We ran HSE06-D3(BJ)//r²SCAN+rVV10 with a ωB97M-V cluster correction on the reaction O-SiH(NMe2)2* + glycol → O-SiH(NMe2)(OCH2CH2OH)* + HNMe2 (co-reactant's ligand exchange; following O-H* + SiH(NMe2)3 → O-SiH(NMe2)2* + HNMe2; the grafted Si is bonded to one O of the surface) on α-cristobalite SiO2(101) with 4.9 single silanols per nm² (1.63 nm² cell) (remark: r2SCAN+rVV10 missed its lab check on barriers) and found that its forward barrier from the adsorbed state is 0.94 eV, its energy of the transition state with respect to the infinitely separated reactants is -0.04 eV and its reverse barrier height measured from the adsorbed product state is 1.26 eV. When the reaction Ge2H6(g) → Ge2H5* + H* (dissociative adsorption) at the two atoms of one dimer (bare Ge and bare Ge) on otherwise Cl-covered Ge(001)-2×1 (2.56 nm² cell) is calculated with HSE06-D3(BJ)//r²SCAN+rVV10 (remark: r2SCAN+rVV10 missed its lab check on barriers), the E_a (relative to the adsorbed state) is 0.57 eV, the TS energy vs. separated reactants is -0.43 eV and the activation energy of the reverse reaction is 1.66 eV.